According to diffusion Monte Carlo on cohesion (with LDA's fixed nodes), P3BrCl14 (I4/m) has a diffusion Monte Carlo cohesive energy of 2.39 eV atom⁻¹. At the diffusion Monte Carlo on cohesion (with LDA's fixed nodes) level, Ca3SbN (Pm-3m) shows a diffusion Monte Carlo cohesive energy of 3.78 eV atom⁻¹. At the diffusion Monte Carlo on cohesion (with LDA's fixed nodes) level, BrF5 (I4) shows a diffusion Monte Carlo cohesive energy of 1.75 eV atom⁻¹. According to diffusion Monte Carlo on cohesion (with LDA's fixed nodes), B2O3 (Fdd2) has a diffusion Monte Carlo cohesive energy of 6.65 eV atom⁻¹. As measured, B2O3 (phase not stated) has a cohesive energy of 6.18 eV per atom. At the diffusion Monte Carlo on cohesion (with LDA's fixed nodes) level, Zr2CO2 (P-3m1) shows a diffusion Monte Carlo cohesive energy of 7.62 eV atom⁻¹. According to diffusion Monte Carlo on cohesion (with LDA's fixed nodes), Sc2SeS2 (Immm) has a diffusion Monte Carlo cohesive energy of 5.29 eV atom⁻¹. According to diffusion Monte Carlo on cohesion (with LDA's fixed nodes), BaAlPH2 (Pnma) has a diffusion Monte Carlo cohesive energy of 3.41 eV atom⁻¹. At the diffusion Monte Carlo on cohesion (with LDA's fixed nodes) level, Ca4SbPO (I4mm) shows a diffusion Monte Carlo cohesive energy of 4.01 eV atom⁻¹. According to diffusion Monte Carlo on cohesion (with LDA's fixed nodes), Be5CP2 (I-4m2) has a diffusion Monte Carlo cohesive energy of 4.06 eV atom⁻¹. According to diffusion Monte Carlo on cohesion (with LDA's fixed nodes), Y4C3 (I-43d) has a diffusion Monte Carlo cohesive energy of 6.22 eV atom⁻¹. At the diffusion Monte Carlo on cohesion (with LDA's fixed nodes) level, Be3As2 (P42/nmc) shows a diffusion Monte Carlo cohesive energy of 3.31 eV atom⁻¹. At the diffusion Monte Carlo on cohesion (with LDA's fixed nodes) level, Li2ZrBr4Cl2 (C2/c) shows a diffusion Monte Carlo cohesive energy of 3.75 eV atom⁻¹.